Computed values

Sn3Si2O(PO4)6 (R-3, no. 148), (10-14)-oriented surface by DFT-r2SCAN → surface energy 1.5 J/m²
YHfRe4 (P63mc), (10-12) surface by DFT-r2SCAN → surface energy 2.7 J/m²
In8CAs7S31F (P1, no. 1), (11-1)-oriented surface by r²SCAN+rVV10 → surface energy 0.4 J/m²
CaCuGe3 (Pm-3n, no. 223), (211)-oriented surface by DFT-r2SCAN (remark: perhaps lowered by a distortion) → surface energy 0.5 J/m²
Co3Ir (P63/mmc), (10-10) surface by DFT-r2SCAN → surface energy 2.2 J/m²
Sr3SbBr3 (I4132, no. 214), (411)-oriented surface by DFT-r2SCAN → surface energy 0.4 J/m²
Cs4Mg3GeI12 (R-3m, no. 166), (01-18)-oriented surface by r²SCAN+rVV10 (remark: perhaps lowered by a distortion) → surface energy 0.2 J/m²
TiNbNi6 (Pmm2, no. 25), (100)-oriented surface, spin-paired calculation by DFT-r2SCAN → surface energy 2.3 J/m²
V3Ga2N (P4132, no. 213), (221)-oriented surface by DFT-r2SCAN → surface energy 1.9 J/m²
Zr21S8 (I4/m), (210) surface by DFT-r2SCAN → surface energy 1.6 J/m²
Ba3Al12S20 (Pm, no. 6), (010)-oriented surface by DFT-r2SCAN → surface energy 0.6 J/m²
Zn2InAsTe2 (Imm2), (010) surface by r²SCAN+rVV10 → surface energy 0.4 J/m²
Zn6Be21GeTe28 (R3, no. 146), (3-2-12)-oriented surface by DFT-r2SCAN → surface energy 0.3 J/m²
Hf12O23 (P1, no. 1), (021)-oriented surface by DFT-r2SCAN (remark: may be polar) → surface energy 1.5 J/m²
AgHF2 (P4/mbm), (111) surface by DFT-r2SCAN → surface energy 0.3 J/m²
Pb15Zr16O45(TeO3) (C2), (11-1) surface by DFT-r2SCAN → surface energy 0.8 J/m²